Calculated properties

[r2SCAN] AgBiSBr2 (Cmcm): computed width of the largest electronic gap close to EF = 0.774 eV, computed occupied-unoccupied gap = 0.774 eV
[PBEsol] YbCdGe (P31m), Hg-on-Cd substitution, on 1 of 9 sublattice sites (remark: doubtful: two programs disagree under PBEsol): average DOS within approximately ±0.4 eV of the Fermi level = 3.259 states/eV per atom
[r2SCAN] NaAcPo2 (R-3m): CBM effective mass = 0.43 m_e
[r2SCAN+rVV10] Ni2AuSn4 (R-3m): formation energy = -0.21 eV per atom
[optPBE-vdW] CmCl3 (P6_3/m), (0001)-oriented surface, film thickness 4.1 Å: net spin moment = 1.75 μB/atom
[PET-OMat-S (machine-learned potential)] Zr3IrRhAuZn3 (P3), Cd-on-Zn substitution, on 1 of 9 sublattice sites: substitution energy E_sub = 0.56 eV
[r2SCAN] ZrPd5Ag2 (I4/mmm), (100)-oriented surface, film thickness 8.1 Å: γ_surf = 1.60 J/m^2
[r2SCAN+rVV10] NaFeO6I (P312), (11-20)-oriented surface, film thickness 5.0 Å: largest single-site spin moment (m_max) = 2.819 μ_B